Calculated properties

Ti3ICl7 (No. 8) / r2SCAN+U+rVV10 / me*[010] 2.7 m0 / conduction-band effective mass along a 7.0 m0
CaAlH5 (No. 14) / HSE06 / calculated bandgap energy 3.62 eV
LaPd9Bi2 (No. 123) / r2SCAN / principal EFG component Vzz at the La site 1.92 ×10²¹ V/m² / quadrupole asymmetry parameter for lanthanum 0.00 / size of the La NMR quadrupolar coupling CQ 9.58 MHz / highest La NQR frequency 2.05 MHz / principal EFG component Vzz at the Bi site 4.00 ×10²¹ V/m² / quadrupole asymmetry parameter for bismuth 0.00
C13H14ClN3O2 (No. 4) / r2SCAN+rVV10 / average QTAIM atomic volume of C 8.7 Å3 / average QTAIM atomic volume of H 6.3 Å3 / average QTAIM atomic volume of O 17.3 Å3 / average QTAIM atomic volume of N 14.1 Å3 / average QTAIM atomic volume of Cl 30.1 Å3